Computed values

r²SCAN+rVV10 gives HfCl4 adsorbed on bare MgO(100) (coverage 0.71 per nm², intact) (remark: a bond of the surface opens) an E$_{def}$,surf of 1.44 eV, an E$_{def}$(adsorbate) of 2.54 eV, an interaction energy (E$_{int}$) of the distorted fragments, adsorbate and surface of -6.44 eV, a non-local van der Waals contribution to the adsorption energy of -0.48 eV, a change in zero-point vibrational energy on adsorption of 0.03 eV and a top harmonic vibrational wavenumber of the adsorbate of 349 cm-1.